Within PBEsol (partly with r²SCAN force constants) + T-matrix, interstitial Au (Au_{i}) in zinc-blende indium monophosphide (q = +1) (remark: not checked against measurements; the defect's scattering is probably a little low; a charged defect's resonance can depend on the cell's size; rough, as an atom is too loosely held to be harmonic) is found to have a lowest phonon scattering resonance frequency (sharp or broad) from phase-shift analysis of 0.78 THz.
tantalum trialuminide [I4/mmm, tetragonal] (D0₂₂, ideal shear in the (001)[110] system, relaxed (other stresses zero)) was studied in RPBE (remark: past the first instability in r2SCAN), where its shear component of the Cauchy stress at an imposed shear strain of 21% equals 14.6 GPa, its shear component of the Cauchy stress at an imposed shear strain of 24.5% equals 14.8 GPa, its shear component of the Cauchy stress at an imposed shear strain of 28% equals 14.7 GPa, its shear component of the Cauchy stress at an imposed shear strain of 31.5% equals 14.6 GPa and its shear component of the Cauchy stress at an imposed shear strain of 35% equals 14.2 GPa.